Y2AlGaO6 (#14) | WC (remark: doubtful: it includes the strain energy of another functional's geometry) | YGaO3–YAlO3 mixing energy (Pnma endmembers as reference): 3.702 meV atom⁻¹